## Na2KSe3 [Amm2]
SevenNet-l3i5 (machine-learned potential) results
lowest optical phonon frequency at Γ (imaginary shown as negative): 36.61 cm⁻¹

## hcp Re [P63/mmc], +0.75% biaxial strain in the (0001) plane
PBEsol results
lowest optical phonon frequency at Γ (imaginary shown as negative): 88.49 cm⁻¹

## Si2GeSn [P-4m2], +1% biaxial strain in the (001) plane
PET-MAD-S 1.6 (machine-learned potential) results
lowest optical phonon frequency at Γ (imaginary shown as negative): 88.44 cm⁻¹

## AuZn [Fd-3m], on the lattice of LiZn
r2SCAN results
lowest optical phonon frequency at Γ (imaginary shown as negative): 140.7 cm⁻¹

## potassium sodium aluminum fluoride K2NaAlF6 [Fm-3m], (111) in-plane biaxial strain of +2%
PBEsol results
lowest optical phonon frequency at Γ (imaginary shown as negative): 18.59 cm⁻¹
average ε_∞: 2.007
n_∞ (orientational average): 1.417
Δn (n_e − n_o): 0.000
experimental value: unstrained K2NaAlF6 (elpasolite, Fm-3m): refractive index 1.376 (at 589 nm)

## NaCuPdH4 [I-4m2]
PET-OMAD-S (machine-learned potential) results
lowest optical phonon frequency at Γ (imaginary shown as negative): -538.4 cm⁻¹

## gallium aluminum antimonide GaAl2Sb3 [I-4m2]
PBEsol results
lowest optical phonon frequency at Γ (imaginary shown as negative): 53.30 cm⁻¹

## AuPSn2O6 [Pmm2]
MACE-MPA-0 (machine-learned potential) results
lowest optical phonon frequency at Γ (imaginary shown as negative): -409.9 cm⁻¹

## SnSSe [P-3m1]
PBE+D3(BJ) results
lowest optical phonon frequency at Γ (imaginary shown as negative): 28.11 cm⁻¹

## intermetallic Li3Au [Fm-3m]
PBEsol results
lowest optical phonon frequency at Γ (imaginary shown as negative): 176.8 cm⁻¹

## rock-salt ScN [Fm-3m], -3% biaxial strain in the (001) plane
PBEsol results
lowest optical phonon frequency at Γ (imaginary shown as negative): 223.0 cm⁻¹

## ordered GaP0.75As0.25 [P-4m2], (001) in-plane biaxial strain of -2.4%
PBE+D3 results
lowest optical phonon frequency at Γ (imaginary shown as negative): 69.11 cm⁻¹

## magnesium mercury beryllium sulfide MgHgBe3S5 [R3m]
PET-OMat-S (machine-learned potential) results
lowest optical phonon frequency at Γ (imaginary shown as negative): 36.20 cm⁻¹

## vanadium hafnium silicide VHfSi2 [Pmmm]
PET-MAD-S 1.6 (machine-learned potential) results
lowest optical phonon frequency at Γ (imaginary shown as negative): -140.3 cm⁻¹

## Ga2NP [P-4m2]
PET-MAD-S 1.6 (machine-learned potential) results
lowest optical phonon frequency at Γ (imaginary shown as negative): 136.1 cm⁻¹

## PbSi3 [P-4m2], on the lattice of SnSi3
PBEsol results
lowest optical phonon frequency at Γ (imaginary shown as negative): 60.86 cm⁻¹

## tungsten titanium oxide WTiO4 [Cmmm]
CHGNet 0.3.0 (machine-learned potential) results
remark: doubtful: it relaxed to a cell whose proportions differ from the given one's by over 8%
lowest optical phonon frequency at Γ (imaginary shown as negative): -186.6 cm⁻¹

## indium telluride InTe [R3m], in the InSe lattice
LDA results
lowest optical phonon frequency at Γ (imaginary shown as negative): 37.04 cm⁻¹

## Si3P4 [I-43d]
LDA results
lowest optical phonon frequency at Γ (imaginary shown as negative): 66.68 cm⁻¹

## ordered Ga0.75Al0.25As [Amm2], under 8 GPa
GFN1-xTB (tight binding) results
lowest optical phonon frequency at Γ (imaginary shown as negative): 12.51 cm⁻¹

## lanthanum scandium silicide LaScSi [I4/mmm], in the LaScGe lattice
PET-OMAD-S (machine-learned potential) results
lowest optical phonon frequency at Γ (imaginary shown as negative): 80.55 cm⁻¹

## TiO2 [P42/nmc], on the lattice of HfO2
PBE results
lowest optical phonon frequency at Γ (imaginary shown as negative): -155.2 cm⁻¹

## ordered Ge0.5Si0.5O2 [Cmmm], (001) in-plane biaxial strain of -1%
PBEsol results
lowest optical phonon frequency at Γ (imaginary shown as negative): 178.5 cm⁻¹
average ε_∞: 3.862
n_∞ (orientational average): 1.965

## hexagonal-diamond Ge [P63/mmc], +3.6% biaxial strain in the (0001) plane, other dimensions held
SevenNet-l3i5 (machine-learned potential) results
lowest optical phonon frequency at Γ (imaginary shown as negative): 68.22 cm⁻¹

## LiCu2SbI6 [P4/m]
PBE results
lowest optical phonon frequency at Γ (imaginary shown as negative): -102.5 cm⁻¹

## beta-Si3N4, under 16 GPa
PBEsol results
lowest optical phonon frequency at Γ (imaginary shown as negative): 159.6 cm⁻¹

## Hf2PbSiO8 [I-4m2]
PBE results
lowest optical phonon frequency at Γ (imaginary shown as negative): -86.69 cm⁻¹
average ε_∞: 4.913
n_∞ (orientational average): 2.216

## Cd3ZnTe4 [P3m1]
PBE results
lowest optical phonon frequency at Γ (imaginary shown as negative): 23.12 cm⁻¹

## YTiO3 [R3c]
LDA results
lowest optical phonon frequency at Γ (imaginary shown as negative): 162.8 cm⁻¹

## ordered CdS0.5Te0.5 [P3m1]
MACE-MPA-0 (machine-learned potential) results
lowest optical phonon frequency at Γ (imaginary shown as negative): 35.79 cm⁻¹

## intermetallic Cs3Ag3Bi2 [P-6m2]
PET-OMAD-S (machine-learned potential) results
lowest optical phonon frequency at Γ (imaginary shown as negative): -59.03 cm⁻¹

## yttrium niobium oxide YNbO4 [P-4m2]
PBEsol results
lowest optical phonon frequency at Γ (imaginary shown as negative): -193.8 cm⁻¹